We ran HSE06 on a (101) slab of vanadium molybdenum silicide (VMo4Si3) [I4/mcm, No. 140] (8.6 Å thick layer) (remark: doubtful: it includes the strain energy of another functional's geometry) and found that its surface formation energy is 2.62 J/m^2. When a neutral nitrogen interstitial in tantalum titanium vanadium carbide (Ta3Ti2VC6) [P-1, No. 2] (24 atoms per supercell, pure elements as reference) is calculated with r2SCAN+SOC (remark: doubtful: it includes the strain energy of another functional's geometry), the defect formation enthalpy ΔHf is 4.20 eV. We ran PET-OMAD-S (machine-learned potential) on a (11-20) slab of kotulskite (PdTe) (8.3 Å thick layer) and found that its surface formation energy is 0.62 J/m^2. When a (11-20)-oriented film of gold bismuth arsenide (AuBi2As) (thickness ≈ 10 Å, indices referred to the ordered cell) is calculated with v2-sregTM, the work function φ is 4.35 eV. When a neutral arsenic-on-gold antisite in strontium gold arsenide (SrAuAs) [P-6m2, No. 187] (cell size N_atoms = 24) is calculated with SCAN, the mean density of states in a window of roughly ±0.4 eV centred on EF is 0.204 states/eV per atom. When rubidium-site potassium in rubidium copper oxide (RbCuO2) [C2/c, No. 15] (1 in every 8 substituted) is calculated with HSE06, the theoretical largest energy gap near the Fermi level is 2.983 eV and the theoretical highest occupied to lowest unoccupied eigenvalue gap is 2.983 eV. We ran r2SCAN on Ga substituting for B in LaNi4B [P6/mmm] (1 in 6) and found that its substitutional energy is 1.13 eV. We ran r2SCAN+SOC on the (110) surface of Ta5Mo4 [I4/mmm] (6.8 Å film) and found that its work function φ is 4.78 eV.